Calculations on the reaction SiHCl3* → SiHCl2* + Cl* on Si-terminated tetragonal MoSi2(112) precovered with 1.8 C6H6 per nm² (1.65 nm² cell) with rev-vdW-DF2 (remark: this method missed its lab check on clean surfaces' barriers; a lower path may have been missed; the saddle is mainly another motion than the bond's breaking) yield a barrier height from the adsorbed reactant to the transition state of 0.49 eV and a transition-state energy relative to the gas-phase reactant of -0.12 eV.
Calculations on the cleavage of adsorbed N$_{2}$H$_{4}$ to adsorbed NH$_{2}$NH plus adsorbed H on Mo(110) precovered to 1.1 PhMe per nm² (1.75 nm² surface supercell) with optB88-vdW//rev-vdW-DF2 (remark: the same calculation in rev-vdW-DF2 missed its lab check on clean surfaces' barriers) yield a barrier height from the adsorbed reactant to the transition state of 0.55 eV and a reverse reaction barrier with respect to separately adsorbed products of 1.87 eV.
Calculations on the reaction BH2OC(CH3)(CHC(CH3)(O))* → acac* + BH2* on Ru(10-15) (acac: acetylacetonate) with r²SCAN+rVV10//rev-vdW-DF2 (remark: the same calculation in rev-vdW-DF2 missed its lab check; a lower, chelated state may have been missed) yield a barrier height from the adsorbed reactant to the transition state of 0.68 eV.
With optB88-vdW//rev-vdW-DF2, we obtain for the elementary step RhF$_{6}$* → RhF$_{5}$* + F* on Al-covered Rh(111) with 11.9 preadsorbed Al atoms per nm² (1.01 nm² surface supercell) (remark: the same calculation in rev-vdW-DF2 missed its lab check on clean surfaces' barriers; it may split as it lands; the search may have missed a lower arrangement of the layer; further bonds break past the saddle) a barrier height from the adsorbed reactant to the transition state of 0.04 eV.
Calculations on the reaction Ir(CH2CHCHCH2)(Cp)* → Ir(CH2CHCCH2)(Cp)* + H* on Ir(111) precovered with 1.9 (Cp) per nm² (1.61 nm² cell) with rev-vdW-DF2 (remark: this method missed its lab check on clean surfaces' barriers; the layer has a lower arrangement that the search missed) yield a barrier height from the adsorbed reactant to the transition state of 0.31 eV.
Calculations on the reaction Ni(CH2CHCH2)(Cp)* → Ni(CH2CHCH)(Cp)* + H* on Al/Ni-terminated NiAl(110) precovered with 4.3 C2H5 per nm² (0.94 nm² surface supercell) with optB88-vdW//rev-vdW-DF2 (remark: the same calculation in rev-vdW-DF2 missed its lab check on clean surfaces' barriers; the layer rearranges into a higher form than its reference, and a lower one may exist) yield a barrier height from the adsorbed reactant to the transition state of 1.48 eV, a transition-state energy relative to the gas-phase reactant of 1.03 eV and a difference in gas-referenced transition-state energy between the covered and clean surfaces (covered − clean) of 0.67 eV.
Calculations on the reaction HiPr-amd* → iPr-amd* + H* on Al-terminated Ni2Al3(10-11) (HiPr-amd: N,N'-diisopropylacetamidine, iPr-amd: N,N'-diisopropylacetamidinate) with optB88-vdW//rev-vdW-DF2 (remark: the same calculation in rev-vdW-DF2 missed its lab check) yield a barrier height from the adsorbed reactant to the transition state of 1.03 eV and a transition-state energy relative to the gas-phase reactant of -1.39 eV.
With r²SCAN+rVV10//rev-vdW-DF2, we obtain for RuF* → Ru* + F* on the Al,Ru-terminated (110) face of RuAl (remark: the same calculation in rev-vdW-DF2 missed its lab check; the saddle has no imaginary mode on a rigid slab; the slab's lower magnetic state isn't used) a barrier height from the adsorbed reactant to the transition state of 0.42 eV.
Calculations on the reaction HfH(cyclo[CCHCHCHCH])(NH)* → HfH(NH)* + cyclo[CCHCHCHCH]* on Hf/N-terminated HfN(100) with optB88-vdW//rev-vdW-DF2 (remark: the same calculation in rev-vdW-DF2 missed its lab check; a much lower path may exist) yield a barrier height from the adsorbed reactant to the transition state of 2.16 eV.
Calculations on the reaction CH2C(CH)NH2* → CH2C(CH)NH* + H* on Al/Cu-terminated θ-CuAl2(101) with r²SCAN+rVV10//rev-vdW-DF2 (remark: the same calculation in rev-vdW-DF2 missed its lab check; the surface itself rearranges) yield a barrier height from the adsorbed reactant to the transition state of 1.23 eV.
With RPBE//rev-vdW-DF2, we obtain for the reaction Ti(CH3)2Cp2* → Ti(CH3)Cp2* + CH3* on Si-terminated C54-TiSi2(111) precovered with 17.6 Ti per nm² (1.82 nm² cell) (remark: the program warned about an electronic state; it may split as it lands; a lower path, on which other bonds change too, may exist; only an estimate, as no saddle converged) a barrier height from the adsorbed reactant to the transition state of 0.35 eV.
With RPBE//rev-vdW-DF2, we obtain for the reaction CH3CCCHCCHCH* → CHCHCCHC* + CH3C* on Co/Si-terminated CoSi2(110) a barrier height from the adsorbed reactant to the transition state of 1.26 eV.